Computed values

| Compound | Symmetry | System | Functional | Remark | Substitution energy E_sub [eV] |
|---|---|---|---|---|---|
| monoclinic CsTaP₂O₈ | No. 12 | N_O center (site 2 of 3), 1 in 24 | PBEsol | - | 5.55 |
| tetragonal Pd₂AgSn | No. 123 | Zn_Pd center, 1 in 16 | PBEsol | - | 0.68 |
| cinnabar-type CdTe | P3121 | V substituting for Cd, 1 in 12 | r2SCAN | - | 0.48 |
| orthorhombic Cs₂AuBi | No. 63 | Te_Bi center, 1 in 8 | HSE06 | doubtful: it includes the strain energy of another functional's geometry | -0.26 |
| MgCd3Hg2S6 | Cm | Au substituting for Hg (site 1 of 2), 1 in 6 | PBEsol | - | 1.41 |
| rhombohedral Al₆Ge₅ | No. 167 | Mg_Al center, 1 in 24 | MACE-MPA-0 (machine-learned potential) | - | -0.15 |
| orthorhombic SrHfO₃ | No. 63 | Ca_Sr center (4-fold site), 1 in 8 | LDA | doubtful: it includes the strain energy of another functional's geometry | 0.12 |
| graphite (C) | No. 194 | Be_C center (site 1 of 2), 1 in 48 | rVV10 | doubtful: the cell's symmetry or starting geometry may have kept it from a lower structure | 4.92 |
| monoclinic Ba₂YInSe₅ | No. 4 | Te_Se center (next to 1 Y), 1 in 20 | r2SCAN | - | 0.87 |
| orthorhombic TaCoSi | No. 62 | Al_Si center, 1 in 8 | HSE06 | - | 1.51 |
| tetragonal ScZrTe | No. 129 | Hf_Sc center, 1 in 8 | r2SCAN | - | 1.15 |
| monoclinic Ga₃Al₄P₆As | No. 8 | Pb_Ga center (site 1 of 3), 1 in 9 | PBEsol | - | 2.21 |
| monoclinic In₄HgTe₃ | No. 13 | Bi_Te center (site 2 of 3), 1 in 12 | PBEsol | - | 0.74 |
| rhombohedral ScFe₂SnO₆ | No. 146 | In_Sn center, 1 in 4 | r2SCAN | doubtful | -0.76 |
| HgZn2S2Te | P3m1 | Sb substituting for Te (next to 4 Zn), 1 in 8 | r2SCAN | - | 1.37 |
| hexagonal Th₅Pb₄ | No. 193 | Sn_Pb center (8-fold site), 1 in 16 | r2SCAN+SOC | doubtful: it includes the strain energy of another functional's geometry | -0.31 |